Compound & Case & Functional & Remark & Result \\
\hline
anatase TiO$_{2}$ co-doped with 3 Ga and 3 Ta on Ti sites per 8 formula units & one quasirandom arrangement, vanishing stress tensor, sp. gr. P1 & DD-PBE0 on r2SCAN+rVV10 geometries & not checked against measurements & theoretical electronic band gap 4.06 eV \\
antipolar Pbca-ZrO$_{2}$ with 18.8% of the host cations replaced by scandium and 4.69% of the oxygen sites left vacant to compensate & σ = 0, single SQS configuration, Zr$_{26}$Sc$_{6}$O$_{61}$ & HSE06 on r2SCAN+rVV10 geometries & not checked against measurements & theoretical electronic band gap (counting any defect levels) 5.30 eV \\
layered hexagonal (held flat) AlN with In on 16.7% of the cation sites, with the dopants confined to every second basal plane & stress-free, Al40In8N48 cell & r2SCAN & the same calculation in HSE06 missed its lab check & theoretical electronic band gap (counting any defect levels) 2.77 eV \\
layered hexagonal AlN doped with 33.3 cat% Gd, held flat & wz (0001) in-plane lattice, ε$_{∥}$ = +2%, 1 SQS, Al$_{32}$Gd$_{16}$N$_{48}$ & HSE06 on r2SCAN+rVV10 geometries & this method missed its lab check; 4f levels left out & theoretical electronic band gap (counting any defect levels) 2.43 eV \\
B1 MgO & (111) film at 0% biaxial strain, space group Fm-3m & HSE06 on r2SCAN+rVV10 geometries & not checked against measurements & theoretical electronic band gap 6.66 eV \\
tetragonal (P42/nmc) ZrO2 & clamped to the polar phase's (011) plane at -2% biaxial strain, in its own lowest orientation & HSE06 on r2SCAN+rVV10 geometries & not checked against measurements & theoretical electronic band gap 5.65 eV \\
P42/nmc HfO$_{2}$ with 6.25 cation% Ce layered plane by plane into adjacent cation planes normal to the polar phase's c-axis & Hf$_{30}$Ce$_{2}$O$_{64}$ supercell, zero stress & HSE06 on r2SCAN+rVV10 geometries & not checked against measurements & theoretical electronic band gap (counting any defect levels) 4.18 eV \\
O-deficient, Y-doped monoclinic Hf$_{0.5}$Zr$_{0.5}$O$_{2}$ (P21/c), 6.25% of cation sites holding Y and 1.56% of O sites empty for charge neutrality & +1% biaxial strain relative to the polar phase's (111) plane, lowest-energy orientation for this phase, one Hf$_{15}$Zr$_{15}$Y$_{2}$O$_{63}$ SQS cell & HSE06 on r2SCAN+rVV10 geometries & not checked against measurements; the monoclinic phase is strongly distorted & theoretical electronic band gap (counting any defect levels) 5.43 eV \\